DFT results

Ga2InYO6 [R3], neutral antisite In on the Y sublattice, 40-atom supercell, referenced to the pure elements by DFT (PBE) => ΔEf 4.76 eV
Al2Ga4N5P [P3m1], neutral N monovacancy (site 5 of 5), 36-atom supercell, referenced to the pure elements by r2SCAN meta-GGA (remark: doubtful: it includes the strain energy of another functional's geometry) => ΔEf 5.76 eV
w-AlN, neutral Al monovacancy, (0001) biaxial strain ε = -0.5%, 36-atom cell, N-rich limit by DFT (PBEsol) => ΔEf 6.61 eV
ordered VS1.5Te0.5 [P3m1], neutral antisite S on the Te sublattice, 24-atom supercell, referenced to the pure elements by PBE+D3(BJ) => ΔEf -1.31 eV